Calculated properties

ordered KI0.5Cl0.5 (No. 123)
functional: PET-OMAD-S (machine-learned potential)
mixing energy relative to KCl and KI in the Fm-3m structure: 46.83 meV atom⁻¹